Calculated properties

Compound; System; Theory; Remark; Thermodynamic energy threshold E_thr at 0 K [eV]
gas-phase reaction e + SOBr → SO + Br⁺ + 2e; -; r2SCAN-D4//ωB97X-D3(BJ); not checked against measurements; 13.78
the gas-phase dissociative electron attachment e⁻ + ZrCpCl2 → ZrCpCl + Cl⁻; -; B2GP-PLYP-D3(BJ)//ωB97X-D3(BJ); not checked against measurements; 1.66
ion-pair production in the gas phase (e + Mo(O)H → MoH⁺ + O⁻ + e); -; r2SCAN-D4//ωB97X-D3(BJ); not checked against measurements; 12.35
gas-phase dissociative ionization e⁻ + GeMeF2 → GeMeF⁺ + F + 2 e⁻; -; ωB97M-V//ωB97X-D3(BJ); not checked against measurements; 12.82
gas-phase dissociative ionization e⁻ + AlF3(thf) → AlF2(thf)⁺ + F + 2 e⁻; thf: tetrahydrofuran; B2GP-PLYP-D3(BJ)//ωB97X-D3(BJ); not checked against measurements; 12.83
dissociative ionization of gaseous Nb(SH)2 by electron impact to give Nb(SH) + SH⁺ + 2 e⁻; -; PBE0-D3(BJ)//ωB97X-D3(BJ); not checked against measurements; 13.99
CHCl⁻ + CH2 channel of dissociative attachment to C2H3Cl in the gas phase; parent molecule: chloroethylene; PBE0-D3(BJ)//ωB97X-D3(BJ); not checked against measurements; 5.73
SiHClBr⁻ formation by electron attachment to gas-phase SiH2ClBr with loss of a neutral hydrogen atom; -; r2SCAN-D4//ωB97X-D3(BJ); not checked against measurements; 1.38
dissociative ionization of gaseous CoI(CO) by electron impact to give CoI + CO⁺ + 2 e⁻; -; ωB97M-V//ωB97X-D3(BJ); not checked against measurements; 15.75
gas-phase dissociative electron attachment e⁻ + 1,4-C6H4(NH2)2 → C6H7N2⁻ (SMILES [NH]c1ccc(N)cc1) + H; parent molecule: 1,4-diaminobenzene; B2GP-PLYP-D3(BJ)//ωB97X-D3(BJ); not checked against measurements; 2.43
the gas-phase ion-pair formation e⁻ + MeN=CH2 → CH2NCH2⁺ + H⁻ + e⁻; parent molecule: N-methylmethanimine; ωB97M-V//ωB97X-D3(BJ); not checked against measurements; 9.75
gas-phase dissociative electron attachment e⁻ + 2-C4F8 → CF3CFCFCF2 + F⁻; parent molecule: (E)-octafluoro-2-butene; ωB97M-V//ωB97X-D3(BJ); not checked against measurements; 1.51
gas-phase dissociative electron attachment e⁻ + CF3C≡CH → CF3⁻ + C2H; parent molecule: 3,3,3-trifluoropropyne; r2SCAN-D4//ωB97X-D3(BJ); not checked against measurements; 3.59
the gas-phase ion-pair formation e⁻ + EtCpH → C5H5⁻ (SMILES [C]1=CC=CC1) + C2H5⁺ + e⁻; parent molecule: 1-ethylcyclopentadiene; r2SCAN-D4//ωB97X-D3(BJ); not checked against measurements; 11.40
gas-phase dissociative ionization e⁻ + CoCp(CO)2 → Co(CO)2⁺ + Cp + 2 e⁻; -; CCSD(T)//ωB97X-D3(BJ); "not checked against measurements; a large triples correction"; 11.32
MoCl5⁻ + NH2 channel of dissociative attachment to MoCl5(NH2) in the gas phase; -; ωB97M-V//ωB97X-D3(BJ); "not checked against measurements; far from the other functionals"; -3.16
dissociative ionization of gaseous AsO(OH)2 by electron impact to give AsO(OH) + OH⁺ + 2 e⁻; -; CCSD(T)//ωB97X-D3(BJ); not checked against measurements; 14.43
the gas-phase dissociative ionization e⁻ + PF2Cl → PFCl⁺ + F + 2 e⁻; -; B2GP-PLYP-D3(BJ)//ωB97X-D3(BJ); not checked against measurements; 13.93
the gas-phase dissociative ionization e⁻ + WF5(NHMe) → WF4(NHMe)⁺ + F + 2 e⁻; -; ωB97M-V//ωB97X-D3(BJ); not checked against measurements; 12.62
gas-phase dissociative ionization e⁻ + AlH3(NHMe2) → AlH3⁺ + HNMe2 + 2 e⁻; -; ωB97M-V//ωB97X-D3(BJ); not checked against measurements; 11.71
reaction TiFCl3(g) + e⁻ → TiFCl2(g) + Cl⁻(g); -; CCSD(T)//ωB97X-D3(BJ); "not checked against measurements; some of this molecule's thresholds have a large triples correction"; 0.44
ion-pair production in the gas phase (e + CoOBr → CoO⁺ + Br⁻ + e); -; B2GP-PLYP-D3(BJ)//ωB97X-D3(BJ); not checked against measurements; 9.00
gas-phase ion-pair formation e⁻ + BCl(NEtMe) → B(NEtMe)⁺ + Cl⁻ + e⁻; -; r2SCAN-D4//ωB97X-D3(BJ); not checked against measurements; 8.20
gas-phase dissociative ionization e⁻ + GeMe4 → GeMe3 + CH3⁺ + 2 e⁻; -; ωB97M-V//ωB97X-D3(BJ); not checked against measurements; 13.18
gas-phase dissociative ionization e⁻ + HfCpBr → HfCp⁺ + Br + 2 e⁻; -; ωB97M-V//ωB97X-D3(BJ); "not checked against measurements; a ground state's spin is unsure; spin-contaminated"; 10.72
gas-phase dissociative ionization e⁻ + HfF(NMe2)3 → Hf(NMe2)3⁺ + F + 2 e⁻; -; ωB97M-V//ωB97X-D3(BJ); not checked against measurements; 12.37
gas-phase dissociative ionization e⁻ + Sb(vinyl)2 → Sb(vinyl) + C2H3⁺ + 2 e⁻; -; PBE0-D3(BJ)//ωB97X-D3(BJ); not checked against measurements; 11.40
gas-phase dissociative ionization e⁻ + TiCp(OMe) → Ti(OMe)⁺ + Cp + 2 e⁻; -; ωB97M-V//ωB97X-D3(BJ); not checked against measurements; 10.62
gas-phase dissociative ionization e⁻ + InMe2(OSiMe3) → InMe2⁺ + OSiMe3 + 2 e⁻; -; PBE0-D3(BJ)//ωB97X-D3(BJ); not checked against measurements; 9.84
InCl(NH2)⁻ formation by electron attachment to gas-phase InCl2(NH2) with loss of a neutral chlorine atom; -; ωB97M-V//ωB97X-D3(BJ); not checked against measurements; 1.31
reaction ClF3(g) + e⁻ → ClF2(g) + F⁻(g); -; B2GP-PLYP-D3(BJ)//ωB97X-D3(BJ); not checked against measurements; -1.50
gas-phase ion-pair formation e⁻ + iPrCpH → C5H5⁻ (SMILES [C]1=CC=CC1) + iPr⁺ + e⁻; parent molecule: 1-isopropylcyclopentadiene; B2GP-PLYP-D3(BJ)//ωB97X-D3(BJ); not checked against measurements; 10.55